PbSnTe2 in R-3m
functional: DFT (r2SCAN)
net magnetization: 0.0 μ_B/atom

TlYTe2 in R-3m
functional: r²SCAN+rVV10
net magnetization: 0.0 μ_B/atom

Bi$_{2}$GeTe$_{4}$ in R$\bar{3}$m, No. 166
functional: r²SCANh
net magnetization: 0.0 μ_B/atom

GeTe$_{3}$Zr in R$\bar{3}$, No. 148
functional: DFT (r2SCAN)
net magnetization: 0.0 μ_B/atom

CrO$_{48}$P$_{16}$Sn$_{3}$Zn$_{4}$ in P1, No. 1
functional: DFT (r2SCAN)
remark: the magnetic order is undecided
net magnetization: 0.1 μ_B/atom

AgAsMoO$_{6}$ in Pnma, No. 62
functional: DFT (r2SCAN)
net magnetization: 0.0 μ_B/atom

Ba$_{3}$O$_{9}$Ru$_{2}$Sr in C2/c, No. 15
functional: DFT (r2SCAN)
net magnetization: 0.0 μ_B/atom

Sm$_{5}$Tl$_{4}$ in I4/mmm, No. 139
functional: DFT (r2SCAN)
remark: 4f moments left out; the magnetic order is undecided
net magnetization: 0.2 μ_B/atom

Sb4(TeO4)(PO4)3 in Cm
functional: vdW-DF-cx
remark: the magnetic order is undecided
net magnetization: 0.0 μ_B/atom

Ca2Ta2O7 in Fd-3m
functional: DFT (r2SCAN)
net magnetization: 0.0 μ_B/atom

Ba$_{2}$Sn$_{3}$Zn in Fmmm, No. 69
functional: DFT (r2SCAN)
net magnetization: 0.0 μ_B/atom

CuGa$_{3}$Li$_{2}$ in P3m1, No. 156
functional: DFT (r2SCAN)
net magnetization: 0.0 μ_B/atom

Pd$_{3}$Sr$_{2}$ in Cmce, No. 64
functional: DFT (r2SCAN)
net magnetization: 0.0 μ_B/atom

Fe$_{2}$O$_{18}$Se$_{6}$Sr$_{3}$ in R$\bar{3}$c, No. 167
functional: r²SCAN+U
net magnetization: 0.0 μ_B/atom

Ti6AuZn in Fm-3m
functional: DFT (r2SCAN)
remark: the magnetic order is undecided
net magnetization: 0.3 μ_B/atom

Mg$_{18}$S$_{18}$Se$_{18}$SnZn$_{17}$ in P3m1, No. 156
functional: r²SCANh
net magnetization: 0.0 μ_B/atom

BSc$_{4}$Se$_{3}$ in R$\bar{3}$m, No. 166
functional: DFT (r2SCAN)
net magnetization: 0.0 μ_B/atom

AlMoO4 in Cmmm
functional: r²SCAN+U
net magnetization: 0.0 μ_B/atom

AgSSc$_{3}$ in Pnma, No. 62
functional: DFT (r2SCAN)
net magnetization: 0.0 μ_B/atom

FeMn$_{2}$O$_{6}$Ta in R3, No. 146
functional: r²SCAN+U
net magnetization: 0.5 μ_B/atom

CaPbSr in Pnma, No. 62
functional: DFT (r2SCAN)
net magnetization: 0.0 μ_B/atom

HgLa$_{2}$O$_{2}$S$_{2}$ in P4$_{2}$/nmc, No. 137
functional: DFT (r2SCAN)
net magnetization: 0.0 μ_B/atom

Br$_{6}$Cu$_{2}$Mo in R$\bar{3}$, No. 148
functional: r²SCAN+rVV10
net magnetization: 0.2 μ_B/atom

N$_{3}$ScTi$_{2}$ in C2/m, No. 12
functional: DFT (r2SCAN)
net magnetization: 0.0 μ_B/atom